Calculated properties

crystal & system & theory & remark & binding energy of the Cu 2p3/2 photoemission line (zero at the Fermi level, calibrated using one measured line) [eV] & ΔBE(Cu 2p3/2) vs. the substrate peak [eV] \\
\hline
bare Cu(100) surface & surface Cu atom (bonded to 8 Cu, and to N and Si of the adsorbate; level with the adsorbate-free surface's top heavy atom) beside reacted trisilylamine (split into H8NSi3 (on Cu) and H (on Cu)), coverage 0.99 per nm² & RPBE ΔSCF on r2SCAN+rVV10 geometries & its lab check passed, but had no case like this; other products may be lower & 932.76 & -0.06 \\